DFT results

Task: estimate the DFT-r2SCAN result for CaLuCuSe$_3$ (Cmcm).
Answer: c-axis hole effective mass 0.56 m_0, effective mass of holes in the a direction 0.86 m_0 and b-axis hole effective mass 2.0 m_0

Q: What does r2SCAN+rVV10 give for In2SnSb3 (Cc)?
A: The mean atomic volume is 35.7 A^3/atom.

Q: What does DFT-r2SCAN give for CaY$_2$ScAs$_4$ (P2/m)?
A: The elastic constant C$_{11}$ is 121 GPa, the elastic constant C$_{12}$ is 42.9 GPa, the elastic constant C$_{13}$ is 54.8 GPa, the elastic constant C$_{22}$ is 123 GPa, the elastic constant C$_{23}$ is 56.5 GPa and the elastic constant C$_{33}$ is 111 GPa.

Task: estimate the DFT-r2SCAN result for Sr$_3$Ca$_3$Pd$_4$ (Amm2).
Answer: per-atom electron population of the occupied Pd(4d) states 9.7 and palladium 4d band centre (filled states only, Fermi level at zero) -2.61 eV